Computed values

When monoclinic potassium chromium trifluoride (-1.6% biaxial strain in the (001) plane) is calculated with PBE, the maximum first-shell bond length around fluorine is 2.015 Å and the ε⊥ (normal to the (001) plane) is 1.930 %.
We ran r2SCAN+D3(BJ) on α-AgF2 (space group Pbca) (-2% uniaxial strain along [100]) and found that its maximum first-shell bond length around fluorine is 2.091 Å and its mean ε_trans is 0.866 %.
When CsRbBi₂F₈ (space group #10) (-1% biaxial strain in the (010) plane) is calculated with PBEsol, the maximum first-shell bond length around fluorine is 2.567 Å and the ε⊥ (normal to the (010) plane) is 0.905 %.
We ran r2SCAN on K₂TeOF₄ (space group #63) (at 10 GPa) and found that its maximum first-shell bond length around fluorine is 2.039 Å and its volume change is -19.51 %.
We ran LDA on LiFeF₃ (space group #36) (+1.2% biaxial strain in the (001) plane) and found that its maximum first-shell bond length around fluorine is 2.077 Å and its ε⊥ (normal to the (001) plane) is -1.042 %.
When orthorhombic sodium tetrafluoroborate (+0.5% biaxial strain in the (100) plane) is calculated with PBEsol, the maximum first-shell bond length around fluorine is 1.406 Å and the ε⊥ (normal to the (100) plane) is -0.190 %.
We ran PBEsol on MnNF (space group #31) and found that its maximum first-shell bond length around fluorine is 2.183 Å.
We ran PBE on NaCu₃F₇ (space group #15) (-3% biaxial strain in the (010) plane) (remark: doubtful) and found that its maximum first-shell bond length around fluorine is 1.943 Å and its ε⊥ (normal to the (010) plane) is 3.117 %.
We ran PBEsol on Ti₂NF₂Cl (space group #47) and found that its maximum first-shell bond length around fluorine is 1.962 Å.